Simulation summary

According to GGA-PBEsol, the band of the skeletal bend at Si bonded to C and three O (mixed with the symmetric Si-O stretch of O bonded to two Si; the higher in wavenumber of 2 such; one mode per cell) at the reacting site after the step O-H* + SiPh(OMe)3 → O-SiPh(OMe)2* + MeOH on amorphous SiO2 with 4.1 OH/nm² (simulation cell of 1.5 nm²) (remark: not checked against measurements; one small patch, and a learned potential made the glass; the product may have lower forms; less sure, as it couples to atoms that were held; rough, from few k-points) has an I_IR per cell (in-plane, x + y) of 320 km/mol.